According to DFT (PBE), orthorhombic MnCs2H3F3 in Fmm2, no. 42 has an electron effective mass m* of 2.16 mₑ.

According to revPBE, the (110) facet of orthorhombic LaSO in Cmce, no. 64 (slab thickness = 8.2 Å) has an ionization potential of 3.4 eV.

At the PBE0@PBE level, AlAs in Cmc21 shows a calculated E_gap of 3.0 eV. In experiments on AlAs (F-43m), the band gap is 2.17 eV (300 K, indirect).

According to PET-OMat-S (machine-learned potential), the (10-10) facet of trigonal Sn2CdNi in P-3m1, no. 164 (slab thickness = 3.7 Å) has an E_surf of 0.6 J/m2.

According to DFT (PBE), the (100) facet of FeB-type titanium monosilicide in Pnma, no. 62 (slab thickness = 12.9 Å) (remark: doubtful: it includes the strain energy of another functional's geometry) has an E_surf of 2.5 J/m2.

According to DFT (PBEsol), rhombohedral W3Ti3Sb2 in R32, no. 155 has a lattice parameter along the a axis of 7.187 Å and a length of lattice vector c of 8.795 Å.

According to DFT (r2SCAN), tetragonal strontium disilicide has a lattice parameter along the a axis of 4.447 Å, a length of lattice vector c of 13.82 Å, a ρ of 3.495 g/cm3, a mean nearest-neighbour distance of 2.610 Å and a closest atom–atom distance of 2.318 Å. As measured, it has a = 4.438, c = 13.83 Å (α-ThSi2 type, high-pressure high-temperature synthesised form, X-ray diffraction) and a density of 3.51 g/cm³ (α-ThSi2 type, high-pressure high-temperature synthesised form, X-ray diffraction).

At the DFT (r2SCAN) level, tetragonal Zn5S4Te in I-4m2, no. 119 shows an E_form of -0.9 eV/atom.

At the DFT (r2SCAN) level, the (11-20) facet of trigonal VNbC in P3m1, no. 156 (slab thickness = 7.5 Å) shows a work function of 3.4 eV.

At the PBE+D3(BJ) level, monoclinic Ga5In3Se8 in Cm, no. 8 shows a calculated E_gap of 0.5 eV.

At the DFT-LDA level, the (10-10) facet of wurtzite magnesium telluride (slab thickness = 12.0 Å) (remark: doubtful: it includes the strain energy of another functional's geometry) shows an E_surf of 0.4 J/m2.

At the PBE+D3(BJ) level, Se in P3121 shows a lattice parameter along the a axis of 4.039 Å, a length of lattice vector c of 5.136 Å, a ρ of 5.421 g/cm3, a mean nearest-neighbour distance of 2.445 Å and a mean interatomic distance between selenium and its 2 nearest neighbouring atoms of 2.445 Å. As measured, Se (P3121) has a = 4.366, c = 4.954 Å (hexagonal A8) and a density of 4.81 g/cm³ (gray (metallic), hexagonal, 293 K).